DFT results

| Crystal | Symmetry | Functional | Volume per atom [Å^3/atom] |
|---|---|---|---|
| orthorhombic La4CuAg5 | #38 | PET-MAD-S 1.6 (machine-learned potential) | 26 |